DFT results

At the HSE level, the (001) surface of CaGeO3 in C2/c (10.7 Å film) shows a mean distance to the nearest neighbour of 1.839 Å, a distance between the film's outermost nuclei of 9.649 Å and a shortest distance between two atoms of 1.694 Å.

At the r²SCAN level, the (11-20) surface of Ga2 Pd1 Sr1 in R-3m (thickness t = 6.5 Å) shows a mean distance to the nearest neighbour of 2.696 Å, a distance between the film's outermost nuclei of 4.713 Å and a shortest distance between two atoms of 2.488 Å.

At the r²SCAN level, the (10-10) surface of Mo2C in P-31m (13.5 Å film) shows a mean distance to the nearest neighbour of 2.076 Å, a distance between the film's outermost nuclei of 12.07 Å and a shortest distance between two atoms of 1.995 Å.

According to GGA-PBEsol, a thin film exposing the (010) face of I5 In1 Tl4 (thickness ~10 Å, Au replacing the outermost In atoms) has a mean distance to the nearest neighbour of 3.273 Å, a height between the outermost atoms of 6.780 Å and a distance from a replaced site to the nearest atom of the rest of the film of 2.842 Å.

According to GGA-PBEsol, the (100) surface of Ge2 La1 Mn1 Nb1 in I-4m2 (thickness t = 4.0 Å) has a mean distance to the nearest neighbour of 2.609 Å, a distance between the film's outermost nuclei of 2.678 Å and a shortest distance between two atoms of 2.479 Å.

According to r²SCAN, the (10-10) surface of Al1 Cu2 Ti1 in P63/mmc (thickness t = 7.1 Å) has a mean distance to the nearest neighbour of 2.455 Å, a distance between the film's outermost nuclei of 5.639 Å and a shortest distance between two atoms of 2.356 Å.

According to GGA-PBEsol, the (11-20) surface of Pb1 S3 Sn2 in P-3m1 (thickness t = 4.1 Å) has a mean distance to the nearest neighbour of 2.626 Å, a distance between the film's outermost nuclei of 2.152 Å and a shortest distance between two atoms of 2.607 Å.

According to r²SCAN, the (110) surface of MgRhCoSi in F-43m (6.2 Å film) has a mean distance to the nearest neighbour of 2.451 Å, a distance between the film's outermost nuclei of 5.094 Å and a shortest distance between two atoms of 2.356 Å.